Simulation summary

At the PBEsol level, a substitutional zinc impurity in hcp rhenium (1-in-36 replacement) shows a density of states within about 0.4 eV of the Fermi energy of 0.837 states/eV per atom. According to r2SCAN, NbTa<sub>3</sub>Se<sub>8</sub> (C2/m) has a density of states within about 0.4 eV of the Fermi energy of 0.582 states/eV per atom. According to LDA, a neutral selenium interstitial in Ti<sub>2</sub>ZrSSe<sub>5</sub> (P3m1) (supercell of 36 atoms) (remark: doubtful) has a density of states within about 0.4 eV of the Fermi energy of 0.357 states/eV per atom. According to PBE, Ta substituting for Ti in Ag2CdTiO4 (P-3m1) (1 in 4) (remark: doubtful) has a density of states within about 0.4 eV of the Fermi energy of 0.704 states/eV per atom.